DFT results

Task: estimate the r2SCAN result for Ta4FeCu intermetallic (P4/mcc, #124).
Answer: mean Ta Bader volume 16.5 Å³, mean Fe Bader volume 14.2 Å³ and mean Cu Bader volume 14.7 Å³

Task: estimate the r2SCAN+rVV10 result for Sr2PdPtBi4 (Amm2).
Answer: mean Sr Bader volume 21.8 Å³, mean Pd Bader volume 24.2 Å³, mean Pt Bader volume 27.9 Å³ and mean Bi Bader volume 34.5 Å³

Task: estimate the r2SCAN+U+rVV10 result for the potassium silver manganese chloride K3AgMn2Cl8 (P-3m1, #164).
Answer: effective mass of electrons 0.55 m₀

Task: estimate the r2SCAN result for the scandium aluminum germanide Sc4AlGe7 (I-4m2, #119).
Answer: intraband plasma frequency 4.12 eV, rms electron group velocity at EF 5.39 ×10⁵ m/s, ρλ 17.1 ×10⁻¹⁶ Ω m², lowest free-carrier plasma energy 2.05 eV, maximum plasma energy ħω_p 4.83 eV and product of resistivity and electron mean free path along the most favourable axis 12.7 ×10⁻¹⁶ Ω m²

Q: What does HSE06 give for C10H17Cl5ORuS2 (P-1, #2)?
A: The calculated Eg^dir is 4.16 eV and the calculated band gap including spin-orbit coupling is 4.11 eV.

Q: What does r2SCAN+U give for the copper iron chromium oxide CuFeCr2O7 (P1, #1)?
A: The net magnetic moment μ is 0.27 μ_B/atom.

Q: What does HSE06 give for C20H24CdCl2N8 (P-1, #2)?
A: The calculated Eg^dir is 3.78 eV and the calculated band gap including spin-orbit coupling is 3.77 eV.

Q: What does r2SCAN give for Ti8PdCu3 intermetallic (P4/mmm, #123)?
A: The mean Ti Bader volume is 13.1 Å³, the mean Pd Bader volume is 20.8 Å³ and the mean Cu Bader volume is 18.1 Å³.

Q: What does r2SCAN give for AmAtNa2O6 (R-3, #148)?
A: The absolute value of the spin moment μS at the Am site (SOC included) is 3.89 μB.

Q: What does r2SCAN+rVV10 give for Ba2Pd3AuBi4 intermetallic (P-4m2, #115)?
A: The density of electronic states at εF is 0.46 per eV per atom.

Task: estimate the r2SCAN+rVV10 shifted to the HSE06 gap result for the cesium lead uranium sulfide Cs2PbUS4 (P2/m, #10).
Answer: long-wavelength limit of the optical refractive index n∞ 2.25, ion-clamped dielectric constant 5.07, refractive index at 589 nm 2.37, optical anisotropy Δn in the long-wavelength limit 0.156, Δn at 589 nm 0.227 and direct absorption onset at α = 1 μm⁻¹ 2.76 eV

Q: What does r2SCAN+U give for the lanthanum aluminum molybdenum oxide La3Al2MoO9 (P-3m1, #164)?
A: The convex hull distance ΔE_hull is 73 meV/atom and the ρ is 6.74 g/cm^3.